Calculated properties

compound, space group, theory, result
Fe₃Ge₄, #12, r²SCAN+SOC, MAE density 0.34 MJ/m³; magnetocrystalline anisotropy (MCA) 0.074 meV per magnetic atom
Pd₈Fe, #139, r²SCAN+SOC, MAE density 0.13 MJ/m³; magnetocrystalline anisotropy (MCA) 0.11 meV per magnetic atom; magnetocrystalline anisotropy field μ₀H_A 0.61 T; hardness parameter κ 0.75; BH_max limit 60 kJ/m³
Mn₂ZrMgGe₂, #99, r²SCAN+SOC, MAE density -0.87 MJ/m³; magnetocrystalline anisotropy (MCA) -0.28 meV per magnetic atom
Ir₂RuCo₂, #12, r²SCAN+SOC, MAE density 5.96 MJ/m³; magnetocrystalline anisotropy (MCA) 1.2 meV per magnetic atom
CrGaBiO₆, #102, r²SCAN+SOC, MAE density -0.012 MJ/m³; magnetocrystalline anisotropy (MCA) -0.0075 meV per magnetic atom
FeSc₂GeC, #123, r²SCAN+SOC, MAE density 0.57 MJ/m³; magnetocrystalline anisotropy (MCA) 0.28 meV per magnetic atom
SrRh3Cu2, P6/mmm, r²SCAN+SOC, MAE density 0.071 MJ/m³; magnetocrystalline anisotropy (MCA) 0.015 meV per magnetic atom
Co₃Fe₂Ge, #164, r²SCAN+SOC, MAE density -0.020 MJ/m³; magnetocrystalline anisotropy (MCA) -0.0017 meV per magnetic atom